First-principles data

* Bi2STeI2 (Pm), sheet, 3 layers: GLLB-SC calculated band-gap energy 1.72 eV
* BaAuNiSn2, (100) thin film, approximately 9 Å thick, indexed in the ordered unit cell, with Si on the outermost Sn sites: DFT (r2SCAN) electronic density of states near the Fermi level (within about 0.2 eV) 0.671 states/eV per atom
* As5P3 (P1): vdW-DF2 m_e* 0.26 m0
* Ge7Si3C4 (Cm): GFN1-xTB (tight binding) electronic density of states near the Fermi level (within about 0.4 eV) 0.130 states/eV per atom